gas-phase dissociative electron attachment e⁻ + ZnMe(NEt2) → ZnMe + NEt2⁻ by r2SCAN-D4//ωB97X-D3(BJ) (remark: not checked against measurements) => 0 K thermochemical threshold energy 2.28 eV
BH$_2$⁺ + NH$_2$⁻ channel in the electron-impact ion-pair dissociation of gas-phase BH$_2$(NH$_2$) by ωB97M-V//ωB97X-D3(BJ) (remark: not checked against measurements) => 0 K thermochemical threshold energy 13.60 eV
gas-phase dipolar dissociation e⁻ + VBr → V⁺ + Br⁻ + e⁻ by r2SCAN-D4//ωB97X-D3(BJ) (remark: not checked against measurements) => 0 K thermochemical threshold energy 7.40 eV
dissociative (e,2e) reaction of gas-phase SnCl$_4$(NH$_3$) leading to neutral SnCl$_3$(NH$_3$) and the Cl⁺ ion by r2SCAN-D4//ωB97X-D3(BJ) (remark: not checked against measurements) => 0 K thermochemical threshold energy 16.35 eV
ionizing electron–C$_2$F$_5$I collision in the gas phase that yields the CF$_2$I cation, a neutral CF$_3$ fragment and 2 free electrons, parent molecule: pentafluoroiodoethane by B2GP-PLYP-D3(BJ)//ωB97X-D3(BJ) (remark: this method's mean absolute error is over its lab check's limit) => 0 K thermochemical threshold energy 11.82 eV
gas-phase ion-pair formation e⁻ + GeMe2I2 → GeMeI2⁻ + CH3⁺ + e⁻ by PBE0-D3(BJ)//ωB97X-D3(BJ) (remark: not checked against measurements) => 0 K thermochemical threshold energy 10.11 eV
the gas-phase dissociative ionization e⁻ + Mo(CO)5(OH2) → Mo(CO)4(OH2)⁺ + CO + 2 e⁻ by r2SCAN-D4//ωB97X-D3(BJ) (remark: not checked against measurements) => 0 K thermochemical threshold energy 9.24 eV
the gas-phase dissociative ionization e⁻ + SnCl4(OH2) → SnCl4⁺ + H2O + 2 e⁻ by r2SCAN-D4//ωB97X-D3(BJ) (remark: not checked against measurements) => 0 K thermochemical threshold energy 11.31 eV
the gas-phase dissociative ionization e⁻ + EtCpH → C5H5⁺ (SMILES [C]1=CC=CC1) + C2H5 + 2 e⁻, parent molecule: 1-ethylcyclopentadiene by PBE0-D3(BJ)//ωB97X-D3(BJ) (remark: a ground state's spin is unsure) => 0 K thermochemical threshold energy 12.81 eV
gas-phase dissociative electron attachment e⁻ + ReO2(OMe) → ReO(OMe) + O⁻ by ωB97M-V//ωB97X-D3(BJ) (remark: not checked against measurements) => 0 K thermochemical threshold energy 5.28 eV
the gas-phase dissociative ionization e⁻ + GaCl(OiPr) → Ga(OiPr) + Cl⁺ + 2 e⁻ by PBE0-D3(BJ)//ωB97X-D3(BJ) (remark: not checked against measurements) => 0 K thermochemical threshold energy 15.22 eV
gas-phase dissociative ionization e⁻ + SnMe2(SiH3) → SnMe(SiH3) + CH3⁺ + 2 e⁻ by r2SCAN-D4//ωB97X-D3(BJ) (remark: not checked against measurements) => 0 K thermochemical threshold energy 11.91 eV